Calculated properties

Calculations on the reaction Cu* + Cl* + 2 CNCH3(g) → Cu vacancy + CuCl(CNCH3)2(g) at a top Cu atom (originally bonded to 3 Cl) on CuCl(110) (1.60 nm² cell) with ωB97M-V//r2SCAN+rVV10 (remark: not checked against measurements; the whole slab distorted, so it may not be the real surface) yield an overall reaction energy per atom removed of 0.21 eV.

With r2SCAN+rVV10, we obtain for a slab of hexagonal wurtzite AlN(0001) in contact on both sides with the (0001) surface of short-circuited ruthenium electrodes (8 cation planes thick, hcp Ru strained to fit the film, abrupt single-domain model, with 1/3 N added for each outermost cation at its top interface, polarized away from the top interface) (remark: not checked against measurements; includes any change in the interface's reconstruction) an excess-N formation energy E_f relative to the stoichiometric interface (μN from N2 at 0 K, uncorrected) of 0.66 eV per N added.

Calculations on Fe on Ti's site in anatase TiO2 (I41/amd) (net spin 4 μB at charge 0 and 5 μB at charge -1) with HSE (remark: such energies were too low in their lab check) yield a vertical emission energy for radiative electron capture at charge state 0 of 1.34 eV and a Franck-Condon photoionization energy for electron release from charge -1 of 3.66 eV.

Calculations on decomposition of adsorbed Al(CH3)3 to adsorbed Al(CH3)2 and adsorbed CH3 on Rh(211) with 5.6 preadsorbed Cl atoms per nm² (1.07 nm² of surface per periodic cell) with RPBE//rev-vdW-DF2 (remark: a bond is so stretched that an adsorbate may be little more than its pieces; an adsorbed state may be short-lived; it may split as it lands; the saddle has no imaginary mode on a rigid slab; the layer rearranges into a higher form than its reference, and a lower one may exist; the reactant is unbound in this method, so this means little) yield an activation barrier relative to the adsorbed reactant of 0.08 eV.

Calculations on the aqueous cleavage of the Si-O bond of SiF-O at a corner of the prism Si6O9, on the edge between its two triangles, whose other corners bear H (a cluster model of SiO2) by water (helped by H3PO4) (3 additional explicit H₂O, etchant at 1 mol L⁻¹, associative reaction path) with ωB97M-V/SMD//B3LYP-D4 (remark: this method missed its lab check) yield a relative free energy of the product complex (PC) at 25 °C, with the sum of the isolated reactants set to zero of 20.0 kJ/mol.

Calculations on the second transition state in the aqueous cleavage of the Si-H bond of Si-H at a corner of a ten-atom cage cut from silicon and capped with H, as on a (111) face (a cluster model of silicon) by water (helped by H3PO4) (3 further explicit waters, etchant at 1 mol/L, associative path; at this point: Si-H breaks and 2 H transfers) with B3LYP-D4/C-PCM yield a Si–H distance to the leaving group of 1.725 Å and an imag. freq. (abs. value) of 977 cm⁻¹.

Calculations on an ordered monolayer of the phosphonic acid C6H7O3P (R-PO(OH)2 → RPO3H* + ½ H2, R = phenyl) on adsorbate-free W2N(001) (tetragonal, β-Mo2N prototype) (areal density 3.64 nm⁻², 2-molecule supercell) with BEEF-vdW on rev-vdW-DF2 geometries (remark: not checked against measurements; the uncoated surface has a lower, rebuilt form) yield a reaction energy per molecule relative to the uncoated surface and gas-phase molecules (negative = favorable) of -3.25 eV.

With rev-vdW-DF2, we obtain for the band of the O-H stretch of weakly hydrogen-bonded OH bonded to Si (2 modes per cell) at the reacting site after the step O-H* + SiMe3(NMe2) → O-SiMe3* + HNMe2 on (101) surface of α-cristobalite SiO2 with 4.9 Q³ silanols/nm² (cell covering 1.6 square nanometres) (remark: not checked against measurements; the product may have lower forms) an infrared intensity per cell for polarization perpendicular to the surface of 77 km/mol.

Calculations on B substituting for Si at the coincidence interface of tetragonal MoSi2(110) with N-terminated wurtzite AlN(000-1) (substituting on the most open Si site, one solute atom per 0.71 nm², matched at 4:9 surface cells, rotated by 0.1°, AlN strained by -2.8% and -3.1%) with r²SCAN (remark: not checked against measurements; an idealized interface, with no sites tried inside the AlN) yield an E_seg relative to a substitutional site in bulk MoSi2 (negative if bound) of -0.70 eV.

With B3LYP-D4/C-PCM, we obtain for Si–Cl bond scission via acid hydrolysis with H3O⁺(aq) in the post-halogen-etch silicon model cluster Si(SiH3)3–Cl (4 additional explicit H₂O, etchant at 1 mol L⁻¹, associative reaction path) (remark: this method missed its lab check; probably too high, as the hydronium must stay beside the bond) a G(top) − G(bottom) at 25 °C for the two points that set the ωB97M-V barrier of 65.8 kJ/mol.

Calculations on the H interstitial next to a Ga vacancy in monoclinic gallium(III) oxide (4-coordinate Ga site, mean Ga–O bond length 1.84 Å, spin-only moments 1 μB (charge -1) and 0 μB (charge -2), charge -1 in a higher-lying local minimum) with r²SCAN (remark: from an extrapolated curve; such barriers missed their lab check, and real ones can be far lower) yield a Marcus barrier for electron capture in charge state -1 of 0.61 eV.

Calculations on a Ga atom (neighbours O at 1.83, 1.84, 1.85 and 1.88 Å; nearest metal Ga at 2.96 Å; 2.44 Å from the defect) at interstitial H (charge +1; as a hydroxyl; nearest metals Ga at 2.4 Å, Ga at 2.4 Å, Ga at 2.8 Å, Zn at 2.9 Å and Ga at 3.0 Å) in amorphous Ga-Zn oxide (Ga:Zn = 5:1) with LAK ΔSCF on r2SCAN geometries (remark: not checked against measurements; a learned potential made the glass; without the cell's charged background, about 0.2 eV higher per unit of positive charge) yield a XPS chemical shift ΔEb of the Ga 2p level relative to its mean in the defect-free film of 0.52 eV.

With r2SCAN with a full core hole, we obtain for an O atom (neighbours In at 1.99 Å (which has 5 O), In at 2.07 Å (5 O), In at 2.11 Å (5 O)) in a-InZnO (In:Zn = 5:1) (pristine, quenched model 2, 1 eV broadening, energies calibrated against the measured ZnO peak) (remark: not checked against measurements; a learned potential made the glass) a cross section at the 1st of 5 maxima in the O K-edge NEXAFS spectrum of 0.88 Mb, a X-ray absorption cross-section σ at the 2nd of 5 O K-edge peaks of 0.69 Mb, an O K-edge absorption cross section at the 3rd of 5 peaks of 0.60 Mb, an oxygen K-edge X-ray absorption cross section at peak 4 of 5 of 0.40 Mb and an oxygen K-edge X-ray absorption cross section at peak 5 of 5 of 0.42 Mb.

With DD-r2SCAN, we obtain for the H interstitial next to substitutional Sn on the Ga site in wurtzite gallium(III) nitride (P63mc) (total magnetization (μB): 0 for q = +2, 1 for q = +1, metastable minimum for q = +2) (remark: one charge is never the lowest (negative U); the pair isn't bound at some charges) a generalised configuration coordinate offset ΔQ between the +2 and +1 charge states of 4.55 amu^½ Å and a largest atom displacement on changing charge state, +2/+1 of 0.93 Å.

Calculations on substitutional S on the O site next to substitutional Nb on the Hf site in monoclinic hafnia (lowest-energy structure taken separately for each charge) with DD-r2SCAN (remark: the supercell may bias an open shell's anisotropy; not checked against measurements) yield a formation energy sensitivity to equibiaxial tensile strain in the (001) plane for the defect with charge 0, ∂E_form/∂ε of -254 meV/% and a strain coefficient of the formation energy for uniaxial stress along [100], tension positive, charge state q = 0 of -10 meV/%.

Calculations on an O atom (bonded to 3 Al at 1.83 to 1.93 Å; 4.7 Å from the defect's centre; 4.0 Å into the amorphous Al2O3 from the interface) at an O vacancy (charge +2; 0.4 Å into the amorphous Al2O3 from the interface) in a stack of amorphous Al2O3 on an amorphous In3GaZn2O8 substrate with r2SCAN ΔSCF on HSE06 geometries (remark: atoms' shifts narrowly missed their lab check; one small model of the interface; includes a wider rearrangement of the stack; not converged with the cell's size) yield an O 1s chemical shift from the average binding energy in the bulk-like region of the amorphous Al2O3 in the absence of the defect of 0.92 eV.